Simulation summary

tetragonal SrWO4(101) deposited on rhombohedral AlF3(01-12); r2SCAN+rVV10; separation work 0.744 J/m2; shortest film–substrate distance 1.86 Å; interfacial dipole -3.62 eV
GaP/AlAs0.5P0.5 heterojunction, coherently strained to (001)-oriented GaP; HSE06 + SOC; conduction band offset ΔEc (positive if lower in GaP) -0.565 eV; valence band offset ΔEv (positive if lower in AlAs0.5P0.5) 0.199 eV; computed Eg(GaP) 2.22 eV; computed Eg(AlAs0.5P0.5) 1.85 eV
GaAs/AlAs on GaAs0.375P0.625(110); HSE06 + SOC; conduction band offset ΔEc (positive if lower in GaAs) -0.414 eV; valence band offset ΔEv (positive if lower in AlAs) 0.576 eV; computed Eg(GaAs) 1.44 eV; computed Eg(AlAs) 1.60 eV [experiment: the interface of GaAs with AlAs: conduction band offset 0.29 eV (AlAs's edge is the higher, 300 K), valence band offset 0.5 eV (GaAs's edge is the higher)]
Fd-3m LaRu2(110) on R-3c Ga2O3(01-12); r2SCAN+rVV10 (remark: this method failed a lab check: work of separation); separation work 2.26 J/m2
NaCl-type ScBi; r2SCAN+rVV10; bulk modulus B0 66 GPa
AlMg on top of a-HfO2; r2SCAN with HSE06 band edges (remark: a learned potential made the glass; doubtful); p-type Schottky barrier 4.44 eV
film of tetragonal AgYTe2(101) on orthorhombic Ag2O3(110); r2SCAN+rVV10 with HSE06 band edges; valence band offset ΔEv (positive if lower in Ag2O3) 1.54 eV; conduction band offset ΔEc (positive if lower in Ag2O3) 1.27 eV
Fd-3m PrMg2(110) on Pca21 ZrO2(110); r2SCAN+rVV10; shortest film–substrate distance 2.02 Å; interfacial dipole 0.734 eV
film of cubic InSb(100) on monoclinic ZrO2(11-1); r2SCAN+rVV10 with HSE06 band edges; valence band offset ΔEv (positive if lower in ZrO2) 3.96 eV; conduction band offset ΔEc (positive if lower in ZrO2) -1.15 eV
orthorhombic TaB(010) deposited on orthorhombic Ta5B6(010); r2SCAN+rVV10; shortest film–substrate distance 1.84 Å
cubic Ar(111) deposited on tetragonal SnO2(100); r2SCAN+rVV10; separation work 0.145 J/m2; shortest film–substrate distance 3.39 Å; interfacial dipole -0.215 eV
YAs–BP(110) interface; r²SCAN; interface energy E_int 1.91 J/m2
HfC–InGaAs2(110) interface; r2SCAN with HSE06 band edges (remark: this method failed a lab check: a barrier's change between two contacts on one III–V crystal; this method failed a lab check: a barrier's change between two nitrides or other such compounds on Si or Ge); n-type Schottky barrier -0.255 eV; p-type Schottky barrier 0.774 eV
KCaAl2F9 (C222_1, no. 20), (001) surface plane; r²SCAN; surface energy per unit area 0.58 J/m2
film of trigonal BaMg2As2(10-11) on rhombohedral Ba3P2O8(01-15); r2SCAN+rVV10 with HSE06 band edges; valence band offset ΔEv (positive if lower in Ba3P2O8) 3.73 eV; conduction band offset ΔEc (positive if lower in Ba3P2O8) -1.75 eV
MgAl2O4(001)–Mo(110) interface; r2SCAN+rVV10 with HSE06 band edges; n-type Schottky barrier 2.83 eV